Simulation summary

## ZnTe(110) contacted by IrO2
r2SCAN results
interfacial energy σ: -0.930 J/m^2

## Pmmn CuTe(001) on Cmc21 Si2N2O(110)
r2SCAN+rVV10 with HSE06 band edges results
remark: this method failed a lab check: a barrier's change between two metals on one substrate
ΦBn: 4.39 eV
ΦBp: 2.26 eV